DFT results

LaY4Sc2 (space group P1) was studied in DFT (r2SCAN), where its largest spin moment within a sphere equals 0.22 μB.